Calculated properties

Q: What does MS-PBEl give for orthorhombic Cu4AuAgI4Br4 (#44)?
A: The density of electronic states g(E) within roughly 0.4 eV on either side of the Fermi level is 0.804 states/eV per atom.

Q: What does DFT (r2SCAN) give for Cr on the Fe site in L12-ordered PtFe3 (1 out of 24) (remark: doubtful: the cells may differ in a second way, such as a distortion that only some of them made, so their differences needn't come from the stated change)?
A: The density of electronic states g(E) within roughly 0.4 eV on either side of the Fermi level is 0.765 states/eV per atom, the spin polarisation of the electronic states near the Fermi level is -57.45 %, the net μ_spin per cell is 74.09 μB and the largest single-site spin moment (m_max) is 3.188 μB.

Q: What does WC give for Zr4CuP (P4/mcc)?
A: The density of electronic states g(E) within roughly 0.4 eV on either side of the Fermi level is 0.934 states/eV per atom.

Task: estimate the DFT (r2SCAN) result for neutral antisite Cu on the Co sublattice (site 2 of 2) in orthorhombic Cu5NiCo2 (#25) (32 atoms/cell).
Answer: density of electronic states g(E) within roughly 0.4 eV on either side of the Fermi level 0.618 states/eV per atom, spin polarisation of the electronic states near the Fermi level -32.80 %, net μ_spin per cell 12.69 μB and largest single-site spin moment (m_max) 1.913 μB

Task: estimate the BEEF-vdW result for tetragonal CuAgScY (#99).
Answer: density of electronic states g(E) within roughly 0.4 eV on either side of the Fermi level 0.932 states/eV per atom

Task: estimate the DFT (r2SCAN) result for a neutral vacancy on the Au sublattice in hexagonal AuYSi (#187) (36 atoms/cell).
Answer: density of electronic states g(E) within roughly 0.4 eV on either side of the Fermi level 0.524 states/eV per atom

Task: estimate the r2SCAN+SOC result for Li substituting for Ir in Mo3Ir (Pm-3n) (1 in 8).
Answer: density of electronic states g(E) within roughly 0.4 eV on either side of the Fermi level 0.957 states/eV per atom

Task: estimate the SCAN+rVV10 result for Zr substituting for Sb in famatinite Cu3SbS4 (I-42m) (1 in 4).
Answer: density of electronic states g(E) within roughly 0.4 eV on either side of the Fermi level 0.382 states/eV per atom